Computed values

When a (0001)-oriented TaGe2 surface [No. 180] (6.8 Å thin film) is calculated with GGA-PBE, the surface formation energy is 1.73 J/m².